{"compound": "ErO6SeY", "space_group": "I4_1cd", "method": "r2SCAN+rVV10", "heat of formation [eV per atom]": -2.6}